Calculated properties

- GaPbBi (I4mm): phonons alone in PBEsol, at 300 K, with spin-orbit coupling electron-phonon resistivity at 300 K (SOC included) 49.43 micro-ohm cm, electron MFP at 300 K, SOC included 2.1 nm
- NaCl-type hafnium carbide: phonons alone in PBEsol, at 300 K, with spin-orbit coupling electron-phonon resistivity at 300 K (SOC included) 15.30 micro-ohm cm, electron MFP at 300 K, SOC included 24.6 nm
- TaMoTe₄ (Pmn2₁): phonons alone in PBEsol, at 300 K, with spin-orbit coupling electron-phonon resistivity at 300 K (SOC included) 70.70 micro-ohm cm, electron MFP at 300 K, SOC included 5.6 nm
- Sc₂HfN₃ (P-3m1): phonons alone in PBEsol, at 300 K, with spin-orbit coupling electron-phonon resistivity at 300 K (SOC included) 12.19 micro-ohm cm, electron MFP at 300 K, SOC included 12.4 nm
- PtAg3 (Pm-3m): phonons alone in PBEsol, at 300 K, with spin-orbit coupling electron-phonon resistivity at 300 K (SOC included) 3.25 micro-ohm cm, electron MFP at 300 K, SOC included 34.7 nm